DFT results

One impact of a neutral 25 eV Cl atom on fluorinated m-HfO$_{2}$($\bar{1}$11) (18.3 F/nm²) (incident along the normal, aimed at a point 0.1 Å from the highest Hf atom, on a line that passes 0.54 Å from F 1.8 Å above the top and 0.10 Å from Hf at the top, slab at 0 K, depths below the host's highest atom, negative above it) was studied in r2SCAN molecular dynamics (remark: one trajectory, not a mean), where its projectile depth d(t = 0.8 fs) equals -4.94 Å, its projectile depth d(t = 6.2 fs) equals -4.31 Å, its projectile depth d(t = 11.6 fs) equals -3.68 Å, its projectile depth d(t = 17.3 fs) equals -3.06 Å, its projectile depth d(t = 21.1 fs) equals -2.71 Å and its projectile depth d(t = 25.4 fs) equals -2.41 Å.
One impact of a neutral 25 eV Kr atom on MoS$_{2}$ (monolayer) (incident along the normal, on a line that passes 1.44 Å from S at the top and 1.89 Å from S at the top, slab at 0 K, depths below the host's highest atom, negative above it) was studied in r2SCAN molecular dynamics (remark: one trajectory, not a mean), where its projectile depth d(t = 95 fs) equals 0.19 Å, its projectile depth d(t = 167.2 fs) equals -0.69 Å, its projectile depth d(t = 186 fs) equals -1.33 Å, its projectile depth d(t = 201.9 fs) equals -1.97 Å and its projectile depth d(t = 231.7 fs) equals -3.24 Å.
Within r2SCAN molecular dynamics, one impact of a neutral 50 eV Ar atom on Cl-Si(100)(2×1) with one Si-Cl bond on each dimer atom (incident at 30° from the normal, on a line that passes 1.64 Å from Cl 1.9 Å above the top and 1.67 Å from Si at the top, slab at 0 K, at the moment of the greatest force on the projectile) (remark: the slab is thin for this impact; one trajectory, not a mean) is found to have a depth of the projectile relative to the highest host atom (positive below, negative above) of 2.70 Å.
Within r2SCAN molecular dynamics, one impact of a neutral 5 eV F atom on clean (110) surface of molybdenum (incident along the normal, on a line that passes 0.87 Å from Mo at the top and 0.84 Å from Mo 2.1 Å below the top, slab at 0 K, depths below the host's highest atom, negative above it) (remark: one trajectory, not a mean) is found to have a projectile depth d(t = 39.8 fs) of -1.38 Å, a projectile depth d(t = 47.3 fs) of -1.65 Å, a projectile depth d(t = 137.6 fs) of -1.36 Å, a projectile depth d(t = 261.5 fs) of -2.50 Å, a projectile depth d(t = 396.2 fs) of -1.96 Å and a projectile depth d(t = 596.7 fs) of -1.79 Å.
One impact of a neutral 5 eV F atom on clean (110) surface of tungsten (incident along the normal, on a line that passes 0.87 Å from W at the top and 0.84 Å from W 2.1 Å below the top, slab at 0 K, depths below the host's highest atom, negative above it) was studied in r2SCAN molecular dynamics (remark: one trajectory, not a mean), where its projectile depth d(t = 39 fs) equals -1.50 Å, its projectile depth d(t = 46 fs) equals -1.75 Å, its projectile depth d(t = 75.8 fs) equals -2.31 Å, its projectile depth d(t = 106.2 fs) equals -1.77 Å, its projectile depth d(t = 138.7 fs) equals -1.59 Å and its projectile depth d(t = 177.8 fs) equals -3.85 Å.
One impact of a neutral 50 eV Ar atom on reconstructed adsorbate-free β-Si$_{3}$N$_{4}$(0001) (incident along the normal, aimed at a point 0.1 Å from the middle of the widest gap between the top atoms, on a line that passes 0.24 Å from N 1.7 Å below the top and 1.54 Å from Si 1.9 Å below the top, slab at 0 K, at the moment of the greatest force on the projectile) was studied in r2SCAN molecular dynamics (remark: the slab is thin for this impact; one trajectory, not a mean), where its depth of the projectile relative to the highest host atom (positive below, negative above) equals 0.27 Å.
Within r2SCAN molecular dynamics, one impact of a neutral 50 eV Ar atom on Si0.5Ge0.5(100)-(2×1), with one Cl on each dimer atom (incident at 75° from the normal, on a line that passes 1.85 Å from Cl 1.9 Å above the top and 1.08 Å from Cl 2.0 Å above the top, slab at 0 K, depths below the host's highest atom, negative above it) (remark: one trajectory, not a mean) is found to have a projectile depth d(t = 0.8 fs) of -5.38 Å, a projectile depth d(t = 5 fs) of -5.21 Å, a projectile depth d(t = 9.2 fs) of -5.04 Å, a projectile depth d(t = 13.4 fs) of -4.87 Å, a projectile depth d(t = 17.6 fs) of -4.70 Å and a projectile depth d(t = 21.7 fs) of -4.54 Å.
One impact of a neutral 50 eV Ar atom on clean TiN(100) surface (incident at 75° from the normal, on a line that passes 1.63 Å from N at the top and 1.45 Å from Ti 0.2 Å below the top, slab at 0 K, depths below the host's highest atom, negative above it) was studied in r2SCAN molecular dynamics (remark: one trajectory, not a mean), where its projectile depth d(t = 26 fs) equals -3.09 Å, its projectile depth d(t = 30.2 fs) equals -2.92 Å, its projectile depth d(t = 59.7 fs) equals -1.87 Å, its projectile depth d(t = 60.5 fs) equals -1.86 Å, its projectile depth d(t = 86.1 fs) equals -1.93 Å and its projectile depth d(t = 121.4 fs) equals -3.05 Å.
Within r2SCAN molecular dynamics, one impact of a neutral 50 eV Ar atom on clean (111) surface of copper (incident at 55° from the normal, on a line that passes 1.03 Å from Cu at the top and 1.82 Å from Cu at the top, slab at 0 K, depths below the host's highest atom, negative above it) (remark: one trajectory, not a mean) is found to have a projectile depth d(t = 26.1 fs) of -1.62 Å, a projectile depth d(t = 30.6 fs) of -1.31 Å, a projectile depth d(t = 31.6 fs) of -1.26 Å, a projectile depth d(t = 45.8 fs) of -1.32 Å, a projectile depth d(t = 66 fs) of -2.29 Å and a projectile depth d(t = 80.8 fs) of -3.16 Å.
Within r2SCAN molecular dynamics, one impact of a neutral 25 eV H atom on a-SiO$_{2}$ with an areal Si-CH$_{3}$ density of 4.1 per nm² (incident along the normal, on a line that passes 0.98 Å from H 1.2 Å above the top and 1.54 Å from H 1.4 Å above the top, slab at 0 K, depths below the host's highest atom, negative above it) (remark: the slab is thin for this impact; one trajectory, not a mean; a learned potential made the glass) is found to have a projectile depth d(t = 24.1 fs) of 10.77 Å.
Within r2SCAN molecular dynamics, one impact of a neutral 25 eV Ar atom on bare monoclinic ZrO2(-111) (incident along the normal, aimed at a point 0.1 Å from the highest Zr atom, on a line that passes 1.71 Å from O at the top and 0.10 Å from Zr 0.9 Å below the top, slab at 0 K, depths below the host's highest atom, negative above it) (remark: one trajectory, not a mean) is found to have a projectile depth d(t = 1.2 fs) of -3.52 Å, a projectile depth d(t = 7.1 fs) of -2.87 Å, a projectile depth d(t = 13 fs) of -2.22 Å, a projectile depth d(t = 18.9 fs) of -1.57 Å, a projectile depth d(t = 24.9 fs) of -0.96 Å and a projectile depth d(t = 30.2 fs) of -0.62 Å.